Computed values

[PBEsol] Co [No. 194], in shear on (10-10) along [0001], other stresses relaxed: initial shear modulus = 113 GPa
[r2SCAN] NbN [No. 225], in shear on (111) along [1-10], other stresses relaxed (remark: in r2SCAN the structure is unstable, or nearly so, even before it's strained): initial shear modulus = 134 GPa